When HgGeSb2 (space group R-3m, No. 166) is calculated with r2SCAN meta-GGA (remark: without LO-TO splitting), the highest phonon wavenumber at q = 0 (without LO–TO splitting) is 135 cm-1.

We ran PBE0+SOC on Ga2Al5P4Sb3 (space group R3m) (+1.5% biaxial strain in the (11-20) plane) and found that its theoretical E_g^dir is 0.880 eV, its strain energy per atom is 5.142 meV per atom and its mean in-plane stress (negative in compression) is 2.265 GPa.

When Y2Sr2O5 (space group C2/m, No. 12) is calculated with r2SCAN meta-GGA, the lowest optical phonon frequency at Γ (imaginary shown as negative) is 107.1 cm-1.

When Pb3Ca2O8 (space group C2/m, No. 12) (at a pressure of 10 GPa) is calculated with r2SCAN meta-GGA, the longest Ca–X distance (X = first-shell neighbor) is 2.432 Å and the ΔV/V_0 is -7.946 %.

When KFrF2 (space group R-3m, No. 166) (under biaxial strain of -3.6% in the (0001) plane) is calculated with DFT (PBEsol), the theoretical E_g^dir is 5.302 eV.

We ran DFT-LDA on BiSc3Se6 (space group Pm) and found that its theoretical E_g^dir is 1.232 eV.

When LiAlCl4 (space group I-4) is calculated with r2SCAN meta-GGA (remark: doubtful: it relaxed to a cell whose proportions differ from the given one's by over 8%), the formation energy is -1.9 eV per atom.

We ran HISS+SOC on Pt3B2 (space group R-3c, No. 167) and found that its density of electronic states g(E) within roughly 0.2 eV on either side of the Fermi level is 0.108 states/eV per atom.

When Zn2MgGe3As6 (space group C2, No. 5) is calculated with HSEsol, the atomic volume is 23 Å³/atom.

We ran PBEsol+DMFT on Ti3Sn (space group Cmcm) and found that its largest lasting magnetic moment of any d shell in the paramagnetic regime is 0.248 μ_B, its largest instantaneous d-shell magnetic moment is 1.693 μ_B and its quasiparticle mass renormalisation is 1.296.

When CdZnZrLu (space group I4/mmm, No. 139) is calculated with HSE12s, the density of electronic states g(E) within roughly 0.2 eV on either side of the Fermi level is 0.683 states/eV per atom, the Hill-averaged shear modulus G_H is 30.40 GPa, the aggregate Young's modulus Y (VRH) is 81.01 GPa, the C11 is 143.1 GPa, the C12 is 27.55 GPa and the C13 is 72.65 GPa.

When YScLi2Se4 (space group P2/m, No. 10) is calculated with r2SCAN+D3(BJ), the average electronic part of the relative permittivity is 6.539 and the polarization-averaged long-wavelength refractive index is 2.557.

We ran GFN1-xTB (tight binding) on SnPb4Te5 (space group R-3m, No. 166) (under biaxial strain of -3% in the (0001) plane) and found that its strain energy per atom is 11.51 meV per atom and its mean in-plane stress (negative in compression) is -2.033 GPa.

We ran MACE-MPA-0 (machine-learned potential) on InCd9Sb2 (space group P-3m1, No. 164) and found that its lowest optical phonon frequency at Γ (imaginary shown as negative) is -26.58 cm-1.

We ran DFT (PBEsol) on GaGe2Sb (space group I-42d, No. 122) and found that its Θ_D (elastic) is 280.8 K.

We ran HSE06 hybrid DFT on Zr3Mg (space group I4/mmm, No. 139) and found that its lowest optical phonon frequency at Γ (imaginary shown as negative) is 74.01 cm-1.

We ran PET-OMat-S+D3(BJ) (machine-learned potential) on Al2GaP3 (space group Imm2, No. 44) and found that its atomic volume is 20 Å³/atom.

We ran MS0 on Ba2AsCl (space group P4/mmm, No. 123) and found that its formation energy is -1.8 eV per atom.

We ran HLE17 on Ba2SeF2 (space group I4/mmm, No. 139) (remark: doubtful) and found that its orientationally averaged effective hole mass (harmonic average) is 1.406 mₑ.

When Ge2SiC (space group P-4m2, No. 115) (at a pressure of 12 GPa) is calculated with DFT-LDA, the density of electronic states g(E) within roughly 0.2 eV on either side of the Fermi level is 0.060 states/eV per atom.

We ran HSE06 hybrid DFT on Lu2AsBi (space group R-3m, No. 166) (under biaxial strain of +2.4% in the (0001) plane) and found that its theoretical E_gap is 0.0 eV.

When HfS2 (space group Fd-3m, No. 227) is calculated with PET-MAD-S 1.6+D3(BJ) (machine-learned potential), the lattice thermal conductivity at room temperature, averaged over x, y and z is 5.573 W/(m K) and the directionally averaged lattice thermal conductivity at room temperature without isotope scattering is 5.611 W/(m K).

When MoGeC2 (space group P3m1, No. 156) (keeping the MoSiC2 lattice) is calculated with vdW-DF-C09, the density of electronic states g(E) within roughly 0.2 eV on either side of the Fermi level is 0.389 states/eV per atom.

We ran DFT (PBEsol) on GeS2 (space group Fdd2, No. 43) (uniaxial strain ε = -0.8% along [010]) (remark: without LO-TO splitting) and found that its highest phonon wavenumber at q = 0 (without LO–TO splitting) is 428 cm-1.